Calculated properties

reaction HfH(cyclo[CCHCHCHCH])(NH)Cl* → HfH(NH)Cl* + cyclo[CCHCHCHCH]* on Hf/N-terminated HfN(100) by rev-vdW-DF2 (remark: the saddle has no imaginary mode on a rigid slab; an earlier saddle may be higher) -> TS Hf···C distance (bond cleavage) 3.21 Å, net charge on the adsorbate at the saddle point (Bader partitioning) -1.75 e, ΔZPE‡ (forward) -0.03 eV